Computed values

r2SCAN+rVV10 gives anatase TiO2:Ba,Ta (1 Ba and 2 Ta at Ti sites, 16-formula-unit cell) (lowest-energy configuration found, zero stress, space group P1, axes of the ideal anatase cell with a ≤ b) (remark: this method missed its lab check; the cell is polar, so this may be a frozen ferroelectric's response) a soft-mode fraction of the ionic dielectric tensor component ε_ion,cc of 0.12.